At the DFT-r2SCAN level, TaSi2C3 in P3m1 (+2% uniaxial strain along [0001]) (remark: without LO-TO splitting) shows a top zone-centre optical mode of 769 cm-1. According to DFT-PBEsol, β′-MoO3 in P21/c (+4.5% shear strain between [010] and [001]) (remark: without LO-TO splitting) has a top zone-centre optical mode of 1017 cm-1. When unstrained MoO3 (Pnma) is measured, the highest zone-centre phonon is 1004 cm⁻¹ (298 K, b_u Mo-O1 stretch, infrared spectroscopy). According to DFT-PBEsol, Mg1 Pt2 Sc1 Y1 in No. 119 (+0.5% (001) biaxial strain) (remark: without LO-TO splitting) has a top zone-centre optical mode of 343 cm-1. According to DFT-PBEsol, MgGe2S2Se in Immm (remark: without LO-TO splitting) has a top zone-centre optical mode of 241 cm-1.